Simulation summary

When HgCsBr3 [#15] is calculated with r²SCAN+rVV10, the ΔE_f is -1.19 eV atom⁻¹. We ran DFT (r2SCAN) on TmCuW2O8 [P2/c] and found that its ΔE_f is -2.49 eV atom⁻¹. When Ti4GaC3 [P63/mmc] is calculated with DFT (r2SCAN), the ΔE_f is -0.94 eV atom⁻¹. We ran DFT (r2SCAN) on TiUC2 [#166] (no spin) and found that its ΔE_f is -0.54 eV atom⁻¹. When gray antimony (Sb) is calculated with r²SCAN+rVV10, the ΔE_f is 0.00 eV atom⁻¹. As measured, Sb (amorphous, IV, explosive) has a formation enthalpy of 2.54 kcal/mol (298 K, relative to crystalline Sb III). When calcite-type magnesium carbonate is calculated with r²SCAN+U, the ΔE_f is -2.30 eV atom⁻¹. Experimentally, it has a formation enthalpy of -1096 kJ/mol (trigonal). We ran DFT (r2SCAN) on Rh6TmSi4 [#187] and found that its ΔE_f is -1.05 eV atom⁻¹. When AlCd2CuS4 [#8] is calculated with hybrid DFT (HSE06), the ΔE_f is -0.81 eV atom⁻¹.